I transfer to the surface (SiH2I2* → SiH2I* + I*) on the Si-terminated CoSi2(111) slab with a preadsorbed Cl layer of 9.0 atoms nm⁻², 1.12 nm² cell by harmonic transition-state theory on RPBE//rev-vdW-DF2 (remark: the surface itself rearranges; may include a further rebuilding of the surface; only an estimate, as no saddle converged) => log10 of the reaction probability per collision from the gas (300 °C, if the layer doesn't block it) -36.7
ordered Mg0.5Zn0.5Se (space group P-4m2, #115), platinum substituting for zinc, an ordered alloy by HSE06 hybrid DFT => distance from the Pt atom to its nearest neighbour, Se (charge +1) 2.45 Å, displacement of the Pt atom from the lattice site (charge +1) 0.01 Å, distance from the Pt atom to its nearest neighbour, Se (charge 0) 2.46 Å, displacement of the Pt atom from the lattice site (charge 0) 0.34 Å, distance from the Pt atom to its nearest neighbour, Se (charge -1) 2.42 Å, displacement of the Pt atom from the lattice site (charge -1) 0.91 Å
the aqueous cleavage of the Si-H bond of SiH(GeH3)(OH)-H (a cluster model of SiGe) by OH⁻, 3 further explicit waters, etchant at 1 mol/L, associative path by ωB97M-V/SMD//B3LYP-D4 (remark: this method missed its lab check) => electronic energy of the reactant complex relative to the separated reactants -74.1 kJ/mol, electronic energy of the first transition state relative to the separated reactants (Si-O forms) -28.1 kJ/mol, electronic energy of the first intermediate relative to the separated reactants (adduct) -64.2 kJ/mol, electronic energy of the second transition state relative to the separated reactants (Si-H breaks) -21.0 kJ/mol, electronic energy of the second intermediate relative to the separated reactants (with the bond broken and a new group on the center) -42.1 kJ/mol, electronic energy of the third transition state relative to the separated reactants (H transfer) -37.6 kJ/mol
Mn substituting for Ni at the coincidence interface of NiAl(110) with bcc Ta(110), substituting on the most open Ni site, one solute atom per 0.70 nm², matched at 2:3 surface cells, rotated by 0°, Ta strained by 0.1% and 0.1% by r2SCAN meta-GGA (remark: not checked against measurements; an idealized interface, with no sites tried inside the Ta) => segregation energy from a substitutional site in bulk NiAl (negative if bound) -0.45 eV
monoclinic ZrO2 (space group P21/c), Se on O's site, on the O site with 3 Zr neighbours at a mean 2.09 Å, net spin 0 μB at charge +2 and 1 μB at charge +1, in a metastable form at charge +2 by DD-r2SCAN (remark: it has rearranged away from the named sites; one charge is never the lowest (negative U); the host also self-traps holes; such values missed their lab check) => emission width at 0 K (hole capture at charge +1) 0.52 eV
Hf0.5Zr0.5O2 (polar orthorhombic, No. 29) doped with La on 3.12% of cation sites and H on 1.56% of anion sites, stress-free, one quasi-random Zr16Hf15LaO63H cell, lowest unconstrained path found for polarization reversal in 32 formula units by r2SCAN+rVV10 (remark: not checked against measurements) => switching barrier 57.3 meV per formula unit
wet-etch step in which aqueous H2O2 breaks the In-O bond of the In2O3 cluster model In(OH)2(H2O)-OIn(OH)2(H2O) while keeping its own O-O bond, 3 further explicit waters, etchant at 1 mol/L, a path on which the metal first binds the new group by r2SCAN-D4/SMD//B3LYP-D4 (remark: this method missed its lab check; the metal has fewer neighbors than in many solids, so may react far more easily than its film; the metal may hold too few waters; ωB97M-V's barriers on metals are below measured ones; forms with a further bridge, which can be much lower, were left out) => log10 of the Eyring rate per bond in s⁻¹ (25 °C, 1 mol/L of etchant) 6.3
Si2CN4 (silicon carbodiimide nitride) (space group Aea2, #41), yttrium substituting for silicon by r2SCAN meta-GGA => Bader charge of the Y atom (defect charge +3) 2.17 e, Bader charge of the Y atom (defect charge -1) 2.12 e